Compound & Space group & Case & Method & Result \\
\hline
VMo3S7Se & Cm & -2% uniaxial strain along [001] & r²SCAN+D3(BJ) & longest Se–X distance (X = first-shell neighbor) 2.516 Å; average lateral strain 0.394 % \\
Cd$_4$SSe$_2$Te & Amm2 & - & HSE06 & longest Se–X distance (X = first-shell neighbor) 2.709 Å \\
ZnInGaSe$_3$Te & P1 & -1.2% uniaxial deformation along [100] & HSE06 & longest Se–X distance (X = first-shell neighbor) 2.613 Å; average lateral strain 0.396 % \\
TeSe$_3$O & P1 & - & PBEsol & longest Se–X distance (X = first-shell neighbor) 2.776 Å \\